Calculated properties

| Crystal | Symmetry | Theory | Result |
|---|---|---|---|
| Mn4FeIr5 | P4/m | r2SCAN | formation energy per atom -0.39 eV per atom |
| Li2PbGeI6 | P-1 | r2SCAN | theoretical band gap 2.20 eV |
| LaBiOS2 | P4/nmm | vdW-DF-cx | formation energy per atom -1.85 eV per atom |
| YRe2B2 | Fddd | r2SCAN | density ρ 10.78 g cm⁻³; signed distance to the hull of all other phases (positive above) 156 meV/atom; cohesive energy 6.64 eV per atom; density of states at the Fermi level 0.46 per eV per atom |